Computed values

Sc$_{3}$SnO(100) surface in P4/mbm, #127, film thickness 12.3 Å
functional: r²SCAN+rVV10
work function: 2.79 eV

CoAg in P3m1, #156, lead substituting for silver (site 1 of 2), 1 out of 18
functional: PET-OMat-S (machine-learned potential)
substitution energy: 0.42 eV

Dy2O2S in P-3m1, (11-20) surface, 3.8 Å film
functional: GGA-PBEsol
magnetic moment: 2.00 μB per atom

TiTa$_{2}$AlC$_{2}$ in P6$_{3}$/mmc, #194, neutral tantalum-site vacancy, cell size N$_{atoms}$ = 48
functional: GAM
density of states within about 0.4 eV of the Fermi level: 0.310 states/eV per atom